chromium impurity at the CSL Σ5 (310)[001] symmetric tilt boundary in fcc rhodium, Γ = 1/0.91 atoms/nm²
functional: r2SCAN
remark: this method missed its lab check
segregation energy at the most stable site, relative to a substitutional site in bulk Rh (negative = favorable segregation): -0.09 eV